Cu6Au5Mn (Immm, no. 71) | GGA-PBEsol | density of states within about 0.4 eV of the Fermi level: 0.345 states/eV per atom | spin polarisation near the Fermi level: -19.28 % | shear modulus (Hill average): 48.82 GPa | Young's modulus (Hill average): 133.3 GPa | largest spin moment on one atom: 3.733 μB | Poisson's ratio (Hill average): 0.366
Zn4PdHf (P6/mmm, no. 191) | r²SCAN+D3(BJ)+SOC | density of states within about 0.4 eV of the Fermi level: 0.314 states/eV per atom
Pt6CrV (P4/mmm, no. 123) | SCAN+rVV10 | density of states within about 0.4 eV of the Fermi level: 0.873 states/eV per atom | spin polarisation near the Fermi level: 48.96 % | largest spin moment on one atom: 3.298 μB
Mo5Nb (C2/m, no. 12) | SG4 | density of states within about 0.4 eV of the Fermi level: 0.584 states/eV per atom
La8As3P3N (R-3m) | GGA-PBEsol | density of states within about 0.4 eV of the Fermi level: 0.570 states/eV per atom
ThSi2 (P6/mmm), neutral Si interstitial, 24-atom cell | HSE06 hybrid DFT | density of states within about 0.4 eV of the Fermi level: 0.477 states/eV per atom
TaHf2S2Se4 (P3m1, no. 156) | rVV10 | density of states within about 0.4 eV of the Fermi level: 0.300 states/eV per atom
CuRh4Sr2Sb3 (P-4m2, no. 115), neutral interstitial hydrogen, simulation box of 30 atoms | r²SCAN+SOC | density of states within about 0.4 eV of the Fermi level: 0.603 states/eV per atom
Al3Mg2B10 (P6/mmm, no. 191), gallium substituting for aluminum (site 1 of 2), x_Ga = 16.7% | WC | density of states within about 0.4 eV of the Fermi level: 0.122 states/eV per atom
La3InO3 (C2/m), neutral C interstitial, 28-atom cell | BEEF-vdW (remark: doubtful) | density of states within about 0.4 eV of the Fermi level: 0.296 states/eV per atom
GaPdCoTi (I-4m2, no. 119) | r²SCAN-L (remark: doubtful: the average over energy may be far from the value at the Fermi level itself, and can even change the other way) | density of states within about 0.4 eV of the Fermi level: 0.596 states/eV per atom
Ni3C (nickel carbide) (R-3c, no. 167) | r2SCAN meta-GGA | density of states within about 0.4 eV of the Fermi level: 0.580 states/eV per atom